lone Au atom on a substrate-free pristine 1T-TiS2 single layer | rev-vdW-DF2 on r2SCAN+rVV10 geometries (remark: the same calculation in r2SCAN+rVV10 missed its lab check) | binding energy (at its deepest site, against the free atom, positive if bound): 1.68 eV | energy relative to the free atom (at the transition state for passing through): 0.31 eV
copper (Cu) (Fm-3m), Mn_Cu + N_i defect complex, 108-site supercell, 1.85 Å apart, sharing 4 host neighbours, N beside 5 Cu | r2SCAN meta-GGA (remark: not checked against measurements) | binding energy (positive if they attract): 0.574 eV
one Au atom on free-standing graphene with a single C vacancy, at 4% biaxial tension | HSE06+rVV10 on r2SCAN+rVV10 geometries (remark: the same calculation in r2SCAN+rVV10 missed its lab check) | binding energy (at its deepest site, against the free atom, positive if bound): 3.54 eV | energy relative to the free atom (at the transition state for passing through): -2.40 eV | energy relative to an adatom on the pristine sheet (at its deepest site): -3.16 eV | energy relative to an adatom on the pristine sheet (at the transition state for passing through): -2.02 eV
Sn adatom on free-standing 1H-MoSe2 monolayer with a Mo monovacancy | r2SCAN+rVV10 (remark: this method missed its lab check) | binding energy (at its deepest site, against the free atom, positive if bound): 5.27 eV | energy relative to the free atom (at the transition state for passing through): -3.22 eV | energy relative to bulk Sn (at its deepest site): -1.88 eV | energy relative to bulk Sn (at the transition state for passing through): 0.17 eV | energy relative to an adatom on the pristine sheet (at its deepest site): -4.16 eV | energy relative to an adatom on the pristine sheet (at the transition state for passing through): -2.11 eV
single Au atom on unsupported 1H-phase WSe2 monolayer with a pore left by removing one W and its full shell of six Se | RPBE on r2SCAN+rVV10 geometries (remark: the same calculation in r2SCAN+rVV10 missed its lab check; the empty opening is metastable) | binding energy (at its deepest site, against the free atom, positive if bound): 4.31 eV | energy relative to an adatom on the pristine sheet (at its deepest site): -4.05 eV
lone Co atom on a substrate-free pristine 1H-WS2 single layer | RPBE on r2SCAN+rVV10 geometries (remark: the same calculation in r2SCAN+rVV10 missed its lab check) | binding energy (at its deepest site, against the free atom, positive if bound): 1.71 eV | energy relative to the free atom (at the transition state for passing through): 1.66 eV
one Cr atom on free-standing monolayer 1H-WSe2 with O in place of one Se of the upper face | RPBE on r2SCAN+rVV10 geometries (remark: the same calculation in r2SCAN+rVV10 missed its lab check) | binding energy (at its deepest site, against the free atom, positive if bound): 0.49 eV | energy relative to the free atom (at the transition state for passing through): 1.52 eV | energy relative to an adatom on the pristine sheet (at its deepest site): -0.08 eV | energy relative to an adatom on the pristine sheet (at the transition state for passing through): 1.92 eV
one Sb atom on free-standing graphene with a six-atom hole (one ring) whose 6 rim atoms each carry one H | r2SCAN+rVV10 (remark: this method missed its lab check) | binding energy (at its deepest site, against the free atom, positive if bound): 0.24 eV | energy relative to the free atom (at the transition state for passing through): 1.33 eV | energy relative to bulk Sb (at its deepest site): 2.55 eV | energy relative to bulk Sb (at the transition state for passing through): 4.12 eV | energy relative to an adatom on the pristine sheet (at its deepest site): -0.08 eV | energy relative to an adatom on the pristine sheet (at the transition state for passing through): 1.49 eV